With r2SCAN, we obtain for tetragonal erbium orthovanadate (I4$_{1}$/amd, #141) a ρ$_{calc}$ of 6.03 g/cm^3 and a formation energy ΔE$_{cp}$ relative to the most competing phases of -160 meV per atom. With r2SCAN, we obtain for tetragonal Mn-Fe-Pb compound Mn$_{2}$Fe$_{3}$Pb (I4$_{1}$/amd, #141) a ρ$_{calc}$ of 8.99 g/cm^3, a formation energy ΔE$_{cp}$ relative to the most competing phases of 260 meV per atom, a cohesive energy of 3.62 eV per atom and a density of states at the Fermi level of 0.52 per eV per atom. Calculations on cubic palladium antimonide PdSb$_{3}$ (Im-3, #204) with r2SCAN yield a ρ$_{calc}$ of 7.30 g/cm^3, a formation energy ΔE$_{cp}$ relative to the most competing phases of 18 meV per atom, a cohesive energy of 3.17 eV per atom and a density of states at the Fermi level of 0.53 per eV per atom. With r2SCAN, we obtain for orthorhombic magnesium gallium tin nitride MgGa$_{2}$SnN$_{4}$ (Pmn2$_{1}$, #31) a ρ$_{calc}$ of 5.59 g/cm^3, a formation energy ΔE$_{cp}$ relative to the most competing phases of 21 meV per atom and a cohesive energy of 4.28 eV per atom. Calculations on CdBiP (C2) with r2SCAN+rVV10 yield a ρ$_{calc}$ of 7.16 g/cm^3, a formation energy ΔE$_{cp}$ relative to the most competing phases of 117 meV per atom, a cohesive energy of 2.45 eV per atom and a density of states at the Fermi level of 0.01 per eV per atom. With r2SCAN, we obtain for tetragonal calcium palladium arsenide Ca$_{2}$Pd$_{4}$As$_{3}$ (I-4m2, #119) a ρ$_{calc}$ of 6.83 g/cm^3, a formation energy ΔE$_{cp}$ relative to the most competing phases of 9 meV per atom, a cohesive energy of 4.10 eV per atom and a density of states at the Fermi level of 0.37 per eV per atom. With r2SCAN+rVV10, we obtain for monoclinic CdAsP (C2, #5) a ρ$_{calc}$ of 5.16 g/cm^3, a formation energy ΔE$_{cp}$ relative to the most competing phases of 15 meV per atom and a cohesive energy of 2.78 eV per atom. Calculations on YVO3 (Pnma) with r2SCAN+rVV10 yield a ρ$_{calc}$ of 5.60 g/cm^3, a formation energy ΔE$_{cp}$ relative to the most competing phases of -53 meV per atom and a cohesive energy of 6.93 eV per atom. With r2SCAN, we obtain for monoclinic Ba-Al compound Ba$_{2}$Al (C2/m, #12) a ρ$_{calc}$ of 3.46 g/cm^3, a cohesive energy of 2.70 eV per atom and a density of states at the Fermi level of 0.97 per eV per atom. With r2SCAN, we obtain for monoclinic cesium silver telluride CsAg$_{3}$Te$_{3}$ (C2/m, #12) a ρ$_{calc}$ of 6.15 g/cm^3, a formation energy ΔE$_{cp}$ relative to the most competing phases of 20 meV per atom and a cohesive energy of 2.70 eV per atom. Calculations on orthorhombic Pr$_{2}$NBr$_{2}$F (Ibam, #72) with optB86b-vdW yield a ρ$_{calc}$ of 6.17 g/cm^3 and a formation energy ΔE$_{cp}$ relative to the most competing phases of -61 meV per atom. Calculations on CaTi2N3 (Immm) with r2SCAN yield a ρ$_{calc}$ of 4.55 g/cm^3, a cohesive energy of 5.92 eV per atom and a density of states at the Fermi level of 0.304 per eV per atom.